Calculated properties

formula & symmetry & functional & remark & result \\
\hline
Br4 Fr2 I1 Sb1 & I4mm, tetragonal & HSE06 & - & elastic stiffness constant C13 5.44 GPa; elastic stiffness constant C33 11.87 GPa; elastic stiffness constant C44 4.88 GPa; ν_H 0.264; longitudinal acoustic velocity (polycrystalline average) 1.686 km s⁻¹; transverse elastic wave velocity in the polycrystal 0.955 km s⁻¹ \\
Au1 Ni2 Si1 & P4/mmm, tetragonal & HSE06 & - & elastic stiffness constant C13 190.9 GPa; elastic stiffness constant C33 241.9 GPa; elastic stiffness constant C44 103.2 GPa; ν_H 0.377; longitudinal acoustic velocity (polycrystalline average) 4.856 km s⁻¹; transverse elastic wave velocity in the polycrystal 2.161 km s⁻¹ \\
Ag2 Li1 S4 Sb1 & I-4, tetragonal & PBEsol & - & elastic stiffness constant C13 39.79 GPa; elastic stiffness constant C33 53.73 GPa; elastic stiffness constant C44 17.28 GPa; ν_H 0.367; longitudinal acoustic velocity (polycrystalline average) 3.846 km s⁻¹; transverse elastic wave velocity in the polycrystal 1.761 km s⁻¹ \\
As2 Be2 Li1 Na1 & P-3m1, trigonal & r2SCAN & - & elastic stiffness constant C13 9.74 GPa; elastic stiffness constant C33 52.97 GPa; elastic stiffness constant C44 19.78 GPa; ν_H 0.194; longitudinal acoustic velocity (polycrystalline average) 5.588 km s⁻¹; transverse elastic wave velocity in the polycrystal 3.443 km s⁻¹ \\
Ca1 I1 In1 O6 & P312, trigonal & PBEsol & - & elastic stiffness constant C13 50.50 GPa; elastic stiffness constant C33 101.2 GPa; elastic stiffness constant C44 38.65 GPa; ν_H 0.296; longitudinal acoustic velocity (polycrystalline average) 5.475 km s⁻¹; transverse elastic wave velocity in the polycrystal 2.945 km s⁻¹ \\
K1 Se2 Ta1 & P-6m2, hexagonal & PBEsol & - & elastic stiffness constant C13 35.95 GPa; elastic stiffness constant C33 117.8 GPa; elastic stiffness constant C44 35.76 GPa; ν_H 0.254; longitudinal acoustic velocity (polycrystalline average) 4.079 km s⁻¹; transverse elastic wave velocity in the polycrystal 2.343 km s⁻¹ \\
Zr2TiS3Se3 & P3m1 & r2SCAN+rVV10 & - & elastic stiffness constant C13 9.41 GPa; elastic stiffness constant C33 37.85 GPa; elastic stiffness constant C44 11.21 GPa; ν_H 0.221 \\
P1 Sc2 Sn1 & R-3m, rhombohedral & PBEsol & - & elastic stiffness constant C13 55.56 GPa; elastic stiffness constant C33 145.4 GPa; elastic stiffness constant C44 52.17 GPa; ν_H 0.273; longitudinal acoustic velocity (polycrystalline average) 5.404 km s⁻¹; transverse elastic wave velocity in the polycrystal 3.021 km s⁻¹ \\
Ag2 Au1 Sc1 & I4/mmm, tetragonal & PBEsol & - & elastic stiffness constant C13 101.6 GPa; elastic stiffness constant C33 158.4 GPa; elastic stiffness constant C44 66.38 GPa; orientationally averaged unscreened plasma frequency 4.486 eV; intraband plasma frequency ω_p (E ∥ ab) 5.050 eV; intraband plasma energy for polarisation parallel to the c axis 3.060 eV \\
Al1 Au2 Zn1 & P4/mmm, tetragonal & PBEsol & - & elastic stiffness constant C13 135.8 GPa; elastic stiffness constant C33 145.1 GPa; elastic stiffness constant C44 45.66 GPa; ν_H 0.444; longitudinal acoustic velocity (polycrystalline average) 3.540 km s⁻¹; transverse elastic wave velocity in the polycrystal 1.128 km s⁻¹ \\
Ag1 P1 Sn1 & R3m, rhombohedral & SOGGA & - & elastic stiffness constant C13 29.54 GPa; elastic stiffness constant C33 219.3 GPa; elastic stiffness constant C44 3.49 GPa; ν_H 0.356 \\
YCd2AsO6 & R3 & PBEsol & - & elastic stiffness constant C13 111.2 GPa; elastic stiffness constant C33 174.7 GPa; elastic stiffness constant C44 77.51 GPa; ν_H 0.304; longitudinal acoustic velocity (polycrystalline average) 6.156 km s⁻¹; transverse elastic wave velocity in the polycrystal 3.268 km s⁻¹ \\
H2 Se1 Sr2 & I4/mmm, tetragonal & PBEsol & - & elastic stiffness constant C13 22.34 GPa; elastic stiffness constant C33 75.96 GPa; elastic stiffness constant C44 18.07 GPa; ν_H 0.268; longitudinal acoustic velocity (polycrystalline average) 4.181 km s⁻¹; transverse elastic wave velocity in the polycrystal 2.353 km s⁻¹ \\
Ca4 Cl1 I1 P2 & R-3m, rhombohedral & HSE06 & - & elastic stiffness constant C13 18.40 GPa; elastic stiffness constant C33 55.13 GPa; elastic stiffness constant C44 17.09 GPa; ν_H 0.251; longitudinal acoustic velocity (polycrystalline average) 4.751 km s⁻¹; transverse elastic wave velocity in the polycrystal 2.740 km s⁻¹ \\
F6 Pb1 Pd1 & R-3, rhombohedral & HSE06 & doubtful: it relaxed to a cell whose proportions differ from the given one's by over 8% & elastic stiffness constant C13 6.12 GPa; elastic stiffness constant C33 25.15 GPa; elastic stiffness constant C44 17.65 GPa; ν_H -0.023; longitudinal acoustic velocity (polycrystalline average) 1.993 km s⁻¹; transverse elastic wave velocity in the polycrystal 1.425 km s⁻¹ \\
Co1 P2 Rh1 Y1 & I-4m2, tetragonal & HSE06 & not the ground state & elastic stiffness constant C13 105.3 GPa; elastic stiffness constant C33 264.6 GPa; elastic stiffness constant C44 106.8 GPa; largest on-site spin moment 1.672 Bohr magnetons; ν_H 0.245; longitudinal acoustic velocity (polycrystalline average) 6.352 km s⁻¹ \\
Bi1 O12 Sc6 Y1 & R-3, rhombohedral & HSEsol & - & elastic stiffness constant C13 131.8 GPa; elastic stiffness constant C33 250.1 GPa; elastic stiffness constant C44 75.25 GPa; ν_H 0.315; longitudinal acoustic velocity (polycrystalline average) 7.260 km s⁻¹; transverse elastic wave velocity in the polycrystal 3.776 km s⁻¹ \\
Ag1 Rh1 S2 & R-3m, rhombohedral & PBEsol & - & elastic stiffness constant C13 82.93 GPa; elastic stiffness constant C33 265.2 GPa; elastic stiffness constant C44 10.41 GPa; ν_H 0.386 \\
Ag1 I4 Li3 & I-42m, tetragonal & PBEsol & - & elastic stiffness constant C13 16.43 GPa; elastic stiffness constant C33 22.26 GPa; elastic stiffness constant C44 7.12 GPa; ν_H 0.375; longitudinal acoustic velocity (polycrystalline average) 2.470 km s⁻¹; transverse elastic wave velocity in the polycrystal 1.104 km s⁻¹ \\
Cd5 Mg1 Se2 Te4 & P3m1, trigonal & PBEsol & - & elastic stiffness constant C13 30.18 GPa; elastic stiffness constant C33 70.54 GPa; elastic stiffness constant C44 11.15 GPa; ν_H 0.359; longitudinal acoustic velocity (polycrystalline average) 3.341 km s⁻¹; transverse elastic wave velocity in the polycrystal 1.565 km s⁻¹ \\
Li2 Pb1 Ra1 Se4 & I-42m, tetragonal & PBEsol & - & elastic stiffness constant C13 22.08 GPa; elastic stiffness constant C33 39.92 GPa; elastic stiffness constant C44 14.61 GPa; ν_H 0.298; longitudinal acoustic velocity (polycrystalline average) 3.046 km s⁻¹; transverse elastic wave velocity in the polycrystal 1.634 km s⁻¹ \\
Cs1 Li2 Sb1 & R-3m, rhombohedral & PBEsol+D3(BJ) & - & elastic stiffness constant C13 2.52 GPa; elastic stiffness constant C33 34.55 GPa; elastic stiffness constant C44 7.99 GPa; ν_H 0.179; longitudinal acoustic velocity (polycrystalline average) 3.233 km s⁻¹; transverse elastic wave velocity in the polycrystal 2.022 km s⁻¹ \\
Al2 Ti1 V1 & I4/mmm, tetragonal & PBEsol & - & elastic stiffness constant C13 106.1 GPa; elastic stiffness constant C33 191.4 GPa; elastic stiffness constant C44 129.4 GPa; orientationally averaged unscreened plasma frequency 4.451 eV; intraband plasma frequency ω_p (E ∥ ab) 4.325 eV; intraband plasma energy for polarisation parallel to the c axis 4.694 eV \\
Zn2SnSiO6 & R3 & PBEsol & - & elastic stiffness constant C13 80.12 GPa; elastic stiffness constant C33 225.9 GPa; elastic stiffness constant C44 19.77 GPa; ν_H 0.371; longitudinal acoustic velocity (polycrystalline average) 6.065 km s⁻¹; transverse elastic wave velocity in the polycrystal 2.744 km s⁻¹ \\
Ba1 Mg2 O8 Sb2 & R-3, rhombohedral & PBEsol & - & elastic stiffness constant C13 29.42 GPa; elastic stiffness constant C33 36.63 GPa; elastic stiffness constant C44 34.67 GPa; ν_H 0.235; longitudinal acoustic velocity (polycrystalline average) 4.269 km s⁻¹; transverse elastic wave velocity in the polycrystal 2.514 km s⁻¹ \\
Br1 La1 O4 Sb2 & P4/mmm, tetragonal & LDA & - & elastic stiffness constant C13 39.40 GPa; elastic stiffness constant C33 94.87 GPa; elastic stiffness constant C44 29.08 GPa; ν_H 0.270; longitudinal acoustic velocity (polycrystalline average) 4.578 km s⁻¹; transverse elastic wave velocity in the polycrystal 2.571 km s⁻¹ \\
Hf1 Pd1 Zr2 & P4/mmm, tetragonal & PBEsol & - & elastic stiffness constant C13 111.7 GPa; elastic stiffness constant C33 139.8 GPa; elastic stiffness constant C44 76.81 GPa; orientationally averaged unscreened plasma frequency 4.218 eV; intraband plasma frequency ω_p (E ∥ ab) 4.388 eV; orientation-averaged ρλ product 11.82 10⁻¹⁶ Ω m² \\
Mo1 Se2 Te2 V1 & P3m1, trigonal & rVV10 & - & elastic stiffness constant C13 13.46 GPa; elastic stiffness constant C33 51.33 GPa; elastic stiffness constant C44 9.74 GPa; largest on-site spin moment 0.877 Bohr magnetons; ν_H 0.272 \\
As1 Ca4 Cl1 S2 & I4/mmm, tetragonal & PBEsol & - & elastic stiffness constant C13 19.00 GPa; elastic stiffness constant C33 99.20 GPa; elastic stiffness constant C44 27.09 GPa; ν_H 0.223; longitudinal acoustic velocity (polycrystalline average) 5.751 km s⁻¹; transverse elastic wave velocity in the polycrystal 3.434 km s⁻¹ \\
Fe1 Ge1 N2 & P63/mmc, hexagonal & PBEsol & - & elastic stiffness constant C13 128.1 GPa; elastic stiffness constant C33 570.5 GPa; elastic stiffness constant C44 115.9 GPa; largest on-site spin moment 1.473 Bohr magnetons; ν_H 0.265; longitudinal acoustic velocity (polycrystalline average) 7.442 km s⁻¹ \\
Cd2 Co1 Ni1 & P4/mmm, tetragonal & PBEsol & - & elastic stiffness constant C13 129.9 GPa; elastic stiffness constant C33 167.3 GPa; elastic stiffness constant C44 100.7 GPa; ν_H 0.330; longitudinal acoustic velocity (polycrystalline average) 4.655 km s⁻¹; transverse elastic wave velocity in the polycrystal 2.344 km s⁻¹ \\
Li1 Sc1 Se2 & P-3m1, trigonal & PBEsol & - & elastic stiffness constant C13 17.13 GPa; elastic stiffness constant C33 87.12 GPa; elastic stiffness constant C44 28.06 GPa; ν_H 0.215; longitudinal acoustic velocity (polycrystalline average) 4.652 km s⁻¹; transverse elastic wave velocity in the polycrystal 2.803 km s⁻¹ \\